Computed values

orthorhombic ZnGeN2 (space group Pna21) (-1.5% uniaxial strain along [010]) was studied in CHGNet 0.3.0 (machine-learned potential), where its elastic strain energy equals 1.063 meV atom⁻¹ and its uniaxial normal stress (compression negative) equals -1.984 GPa.
tetragonal Ga1 N3 Sc1 Y1 (space group I4mm) was studied in r2SCAN+rVV10, where its volume equals 12.2 Å^3/atom.
Within PBE, tetragonal Cr1 N3 Nb1 Zr1 (space group I4mm) (remark: not the ground state) is found to have a ΔE_f of -1.01 eV/atom.
Within PBEsol, trigonal Ba3 O9 Sr1 Ta2 (space group P-3m1) is found to have an effective mass of electrons of 0.66 m0.
η-Fe2C (antiferromagnetic order between adjacent (001) planes) was studied in PBE, where its net magnetic moment μ equals 0.00 μB per atom. In the lab, Fe2C (ε) shows a saturation moment per atom of 1.15 μB.
trigonal Al1 As1 In2 P2 (space group P3m1) (in the unit cell of In2GaP2As) was studied in MACE-MPA-0 (machine-learned potential), where its elastic stiffness c44 equals 24.10 GPa, its isotropic Poisson ratio (VRH) equals 0.311, its aggregate compressional wave velocity V_P equals 5.012 km s⁻¹, its shear sound speed (polycrystalline) equals 2.623 km s⁻¹ and its Debye temperature from elastic constants equals 295.9 K.
Within PBE, tetragonal Mn6 N2 Pt1 Ru1 (space group P4/mmm) (ε_biax = -2% in the (110) plane) (remark: doubtful) is found to have an a-axis length of 3.879 Å, a lattice parameter c of 7.599 Å, a calculated density of 9.504 g cm⁻³, an average nearest-neighbor distance of 2.067 Å, a minimum first-shell distance around N of 1.895 Å and a d_max from N to its first coordination shell of 1.944 Å.
Within PBE, AuCoSe2 (space group R3m) (remark: without LO-TO splitting) is found to have an ω_max(Γ) of 293 1/cm.
TiNbCu4 (space group F-43m) (+3% biaxial strain in the (001) plane) was studied in MS2, where its DOS within ~0.2 eV of E_F equals 1.606 states/eV per atom.
Within PBE, monoclinic Li3 O6 Sb1 V2 (space group C2/m) is found to have a net magnetic moment μ of 0.33 μB per atom.
A sheet of S1 Se3 W2 was studied in PBE (remark: doubtful), where its effective mass of electrons equals 0.45 m0.
cubic Ge1 Si7 (space group P-43m) was studied in PET-OMat-S (machine-learned potential), where its volume equals 20.8 Å^3/atom.
trigonal Al1 As3 B1 Ga1 (space group P3m1) (+1.6% biaxial strain in (0001), no Poisson relaxation) was studied in PBE, where its average nearest-neighbor distance equals 2.306 Å, its minimum first-shell distance around Al equals 2.434 Å and its d_max from Al to its first coordination shell equals 2.474 Å.
Within GFN1-xTB (tight binding), trigonal Al1 As2 Ga2 P1 (space group P3m1) (ε_biax = -0.5% in the (0001) plane) is found to have a volume of 22.6 Å^3/atom.
Within rVV10, trigonal Au1 Se1 Te1 Tl1 (space group P3m1) (under 2 GPa pressure) (remark: doubtful) is found to have a DOS within ~0.2 eV of E_F of 0.332 states/eV per atom.
Within r²SCAN, hexagonal Ge1 In2 O6 Zn1 (space group P-6m2) is found to have a calculated density of 6.422 g cm⁻³, an average nearest-neighbor distance of 1.957 Å, an a-axis length of 3.401 Å and a ⟨d_NN⟩ (Ge site, 5-fold coordination) of 1.890 Å.